First-principles data

1. tetragonal Fe5Co3Mn2 (space group P4/mmm): PET-OMat-S (machine-learned potential) shear modulus (VRH average) 81.26 GPa, isotropic Young's modulus in the Voigt–Reuss–Hill (VRH) scheme 212.2 GPa, elastic stiffness coefficient c11 243.4 GPa, elastic stiffness coefficient c12 154.1 GPa, elastic stiffness coefficient c13 150.4 GPa, elastic stiffness coefficient c33 243.3 GPa
2. monoclinic Ga4PSb3 (space group Cm): DFT (r2SCAN) (remark: doubtful) density of states within about 0.2 eV of the Fermi energy 0.015 states/eV per atom
3. orthorhombic Sr2ZrSnO6 (space group Amm2): DFT (PBEsol) theoretical density 5.795 g/cm^3, average nearest-neighbor distance ⟨d_NN⟩ 2.188 angstrom, a 8.155 angstrom, lattice parameter b 5.813 angstrom, unit-cell edge length c 5.817 angstrom, average Sn-site bond length (4 nearest neighbors) 2.033 angstrom
4. GeBiSbTe4, sheet, +0.5% in-plane biaxial strain: PET-OMat-S (machine-learned potential) strain energy E_s 0.281 meV atom⁻¹, mean in-plane 2D stress (positive = tensile) 0.379 N/m
5. cubic Hg3Zn (space group Pm-3m): PET-OMat-S (machine-learned potential) enthalpy of formation 0.1 eV atom⁻¹
6. tetragonal GeSiS4 (space group I-4), [001] axis strained uniaxially by +3%: PET-OMat-S (machine-learned potential) (remark: without LO-TO splitting) highest phonon wavenumber at q = 0 (without LO–TO splitting) 503 cm⁻¹
7. orthorhombic GeHf2O6 (space group C222): DFT (PBE) lowest ω_opt(Γ) (< 0 if imaginary) -28.86 cm⁻¹, average high-frequency dielectric constant 2.631, direction-averaged n(0) 1.622
8. tetragonal HfZr3Au6In6 (space group I-42m), (001)-plane biaxial strain: -2.4%, cell clamped out of plane: DFT (r2SCAN) (remark: doubtful) strain energy E_s 20.65 meV atom⁻¹
9. tetragonal Na2Mg5Sn3 (space group I4/mmm), (001)-plane biaxial strain: +2.25%: MACE-MPA-0 (machine-learned potential) strain energy E_s 1.483 meV atom⁻¹, average in-plane normal stress (+ tensile, − compressive) 0.362 GPa
10. MoS2, sheet, uniaxial strain ε_yy = +1.5%, y in-plane and ⊥ shortest lattice vector: DFT (PBE) average nearest-neighbor distance ⟨d_NN⟩ 2.412 angstrom, vertical height h between the lowest and highest atoms 3.113 angstrom, shortest S–X distance (X in the first shell) 2.412 angstrom, longest S–X distance (X = first-shell neighbor) 2.425 angstrom, in-plane lateral strain -0.348 %
11. InTeI, sheet: r²SCAN+D3(BJ) IP 6.5 eV
12. orthorhombic Ge5C3 (space group Amm2), 5 GPa: DFT (PBE) a 3.288 angstrom, lattice parameter b 6.936 angstrom, unit-cell edge length c 10.22 angstrom, theoretical density 5.688 g/cm^3, average nearest-neighbor distance ⟨d_NN⟩ 1.959 angstrom